Ru (space group P6_3/mmc, hexagonal), substitutional Si impurity / PBEsol + defect scattering theory / average residual resistivity per at.% over crystal directions, dilute limit: 7.59 μΩ cm per at.%
NiSi (space group Pnma), MnP-type structure, axes b < a < c, in tension along [100], other stresses relaxed / RPBE (remark: not well converged with the k-mesh, so an early peak may not be real) / true stress σ at a tensile strain of 1%: 1.38 GPa / true stress σ at a tensile strain of 1.75%: 2.24 GPa / true stress σ at a tensile strain of 2.1%: 2.67 GPa / true stress σ at a tensile strain of 2.5%: 3.10 GPa / true stress σ at a tensile strain of 2.8%: 3.22 GPa / true stress σ at a tensile strain of 3.1%: 3.10 GPa
interstitial C at the coincidence interface of C54 TiSi2(001) with Si-terminated 3C-SiC(111), a single solute atom per 0.59 nm², 3:7 in-plane cell ratio, misoriented by 10.7°, SiC strained 1.6%/1%, shortest axis taken as a and longest as c / r²SCAN (remark: not checked against measurements; an idealized interface, with no sites tried inside the SiC) / surface segregation energy of an interstitial solute from bulk TiSi2 onto the TiSi2 fracture surface (< 0 when bound): -2.01 eV
La-for-Al substitution at the (10-10) 180° domain wall of wurtzite-structure AlN, inversion boundary IDB* with zigzag structure, defect with q = 0, periodic wall area 93 Å² per defect / r²SCAN+rVV10 / shortest La bond length at the most stable site at the domain wall: 2.26 Å / Bader charge of La at its most stable site at the domain wall: 1.79 e / shortest La bond length in the preferred domain: 2.26 Å / Bader charge on La in the energetically favored domain: 1.79 e
(101)-oriented α-cristobalite SiO2 with a single-silanol surface concentration of 4.9 × 10¹⁴ cm⁻², surface O atom (bonded to Si, and to Ta of the adsorbate; 0.3 Å below the adsorbate-free surface's top heavy atom) beside the adsorbed product of the step Ta-O-H* + HfCl4 → Ta-O-HfCl3* + HCl (earlier: TaCl5 binds at O-H and loses Cl as HCl, then H2O replaces the grafted group's Cl with OH, releasing HCl (four times)), θ = 0.61 nm⁻² / r²SCAN+rVV10 (remark: the product may have lower forms) / O–Si bond length: 1.62 Å / d(O–Ta_ads): 1.91 Å
dissociative attachment (e + B(SH) → SH⁻ + B, gas phase) / B2GP-PLYP-D3(BJ)//ωB97X-D3(BJ) (remark: not checked against measurements) / thermochemical threshold at 0 K: 1.82 eV
clean W(110) surface, C atom (in C5H16NSi2; bonded to 3 H and Si; one of 5 alike) of reacted SiMe3(NHSiMe3) (split into C5H16NSi2 (on W) and CH3 (on W)), θ = 0.88 nm⁻² / RPBE ΔSCF on r²SCAN+rVV10 geometries (remark: not checked against measurements; other products may be lower) / core-level C 1s binding-energy shift (relative to C bonded to 3 H and Si in gaseous SiMe3(NHSiMe3), after adding the adsorbate-free surface's work function): -0.99 eV
normal Zn-O bond near the interface of a-HfO2 on a-InGaZn4O7, 1.9 Å into the amorphous InGaZn4O7 from interface 2, total charge 0, reaction: among the atoms of Zn-O + HF, a step that breaks Zn-O, Zn-F, O-Hf, Hf-O and O-H and forms Zn-F, O-Hf, O-H and Hf-O / r²SCAN (remark: one path at one site in one model; a more direct path may be much lower; may include a change elsewhere in the stack; an end point may not be fully relaxed; not checked against measurements) / energy barrier from the initial state to the transition state: 1.25 eV / back-reaction barrier, Eb,rev: 0.85 eV
gaseous Rh(EtCp)(CO)⁺, cation of: carbonyl(ethylcyclopentadienyl)rhodium / ωB97M-V//ωB97X-D3(BJ) / GS spin multiplicity: 2
polar orthorhombic (Pca21) HfO2 with Y on 6.25% of the cation sites and Ta on 6.25% of the cation sites, stress-free, one quasi-random Hf28Y2Ta2O64 cell, single domain, axis 1 the long one and 3 along the polarization as counted from fluorite / r²SCAN (remark: not checked against measurements) / e33: -1.31 C/m2 / e31: -1.93 C/m2 / e32: -1.47 C/m2 / e15: -0.29 C/m2 / e24: 0.66 C/m2
oxygen vacancy near the GeO2/Ge(001) interface, at a depth of 0.1 Å in amorphous GeO2 from interface 2, 2-fold coordinated by Ge / HSE (remark: one site in one model; shallow levels aren't counted) / charge state stable for all Fermi levels in the Ge band gap: 0.00 e
beta-Ga2O3 (space group C2/m, monoclinic), Au at the Ga position, charge state 0, at the Ga site coordinated by 6 O at 1.94–2.07 Å / r²SCAN / mean Bader charge on 3 O atoms at 2.0 Å from the defect centre: -1.13 e / Bader effective charge of an individual O atom at a distance of 2.1 Å from the defect center: -1.15 e / mean Bader charge on 2 O atoms at 2.5 Å from the defect centre: -1.28 e / mean Bader charge on 3 Ga atoms at 3.1 Å from the defect centre: 1.99 e / Bader effective charge of an individual Ga atom at a distance of 3.2 Å from the defect center: 2.00 e / mean Bader charge on 2 Ga atoms at 3.3 Å from the defect centre: 1.91 e
clean Mo(110) surface, tetrakis(dimethylamido)molybdenum adsorbed on a full inhibitor layer of acetylacetone (enol) (bound by Hacac → C5H7O2* + ½ H2; 3.3 per nm²), 1.54 nm² surface unit cell, gas-phase pressure of 10 Pa / transition-state theory on optB88-vdW//r²SCAN+rVV10 (remark: not checked against measurements; with estimated vibrations) / log₁₀ of the equilibrium fractional surface coverage of the undissociated molecule at 250 °C, reactions excluded: -7.0
SiH3OCH(CH2N(CH3)2)(CH3) on a (111)-oriented Ni surface / detailed balance with unit sticking on r²SCAN+rVV10//rev-vdW-DF2 (remark: the same calculation in rev-vdW-DF2 missed its lab check on binding energies) / log10 k_des(200 °C) in s⁻¹: 7.3 / log10 k_des(300 °C) in s⁻¹: 8.9 / log10 k_des(400 °C) in s⁻¹: 10.0
S-site Pb in free-standing 2H-MoS2 single layer / HSE / favoured charge state q for EF in the middle of the gap: 0.00 e / most positive stable charge state: 1 e / q_min (stable charge states): -1 e
gas-phase reaction In(NMe2)(OiPr)2 → In(NMe2)(OiPr) + OiPr / a collision-limit estimate on CCSD(T)//PBE0-D3(BJ) (remark: not checked against measurements) / upper limit of log10 k∞ (k∞ in s⁻¹) at 200 °C: -14.3 / upper limit of log10 k∞ (k∞ in s⁻¹) at 300 °C: -8.2 / upper limit of log10 k∞ (k∞ in s⁻¹) at 400 °C: -3.9
Si(100)-(2×1), with one H on each dimer atom, etch step (*Si)2(*SiH)GeH + F2(g) → (*Si)2GeHF + *SiHF (F2 breaking the Ge-Si dimer bond; Ge in place of the reacting Si atom), 1.18 nm² cell / rev-vdW-DF2//r²SCAN+rVV10 (remark: not checked against measurements) / ΔE_rxn (separated reactants → product): -6.68 eV / reaction energy from the separated reactants to the product, at the best site found: -6.84 eV
low-density amorphous InGaZnO4 (4.75 g/cm³), Zn atom (bonded to 4 O at 1.85 to 2.18 Å), quenched, defect-free, sample ID 3 / r²SCAN with semicore states (remark: such values missed their lab check; a learned potential made the glass) / electric quadrupole interaction constant C_Q(⁶⁷Zn): -37.1 MHz
Ir(111)-(2×2) with 0.25 ML of O in fcc sites, surface Ir atom (bonded to H and 9 Ir; 1.2 Å below the adsorbate-free surface's top heavy atom) beside reacted B2H6 (split into B2H4 (on Ir and O) and 2 × H (on Ir)), θ = 0.98 nm⁻² / r²SCAN+rVV10 (remark: other products may be lower) / Ir–H bond length: 1.59 Å / minimum Ir–Ir bond length: 2.69 Å / maximum Ir–Ir bond length: 2.74 Å
missing O atom near the interface of amorphous ZrO2 with amorphous Al2O3, mixed Al/Zr coordination (3 Al, 1 Zr), 2.0 Å inside a-Al2O3 from interface 2, EF at the top of the a-ZrO2 valence band, μ set by molecular O2 / HISS (remark: one site in one model; includes a wider rearrangement of the stack; not converged with the cell's size; not checked against measurements) / defect formation energy E_f for q = +1: 2.55 eV
the reactant complex of the gas-phase abstraction TiI4 + SiH3 → TiI3 + SiH3I, doublet / ωB97M-V//ωB97X-D3(BJ) (remark: not checked against measurements) / ΔH(298 K) relative to separated reactants: -3.5 kJ/mol
single gas-phase pair of neutral K and Ge atoms, lowest state found, E(AB) − E(A) − E(B) / scalar-relativistic LDA (remark: not checked against measurements) / potential energy of interaction with the atoms 0.2 Å apart: 11215.1 eV / potential energy of interaction with the atoms 0.25 Å apart: 6847.1 eV / potential energy of interaction with the atoms 0.3 Å apart: 4423.0 eV / potential energy of interaction with the atoms 0.35 Å apart: 3015.7 eV / potential energy of interaction with the atoms 0.4 Å apart: 2155.6 eV / potential energy of interaction with the atoms 0.45 Å apart: 1582.4 eV
HfCp2Me2 adsorbed on hydroxylated monoclinic ZrO2(-111), with 4.5 bridging OH per nm², molecular adsorbate, areal density 0.75 nm⁻² / RPBE-D3//r²SCAN+rVV10 (remark: not checked against measurements; a bond of the surface opens) / adsorption energy (negative if bound): -1.08 eV
gaseous NHF, name: fluorohydridonitrogen / CCSD(T)//ωB97X-D3(BJ) (remark: not checked against measurements; spin-contaminated) / vertical IP: 12.04 eV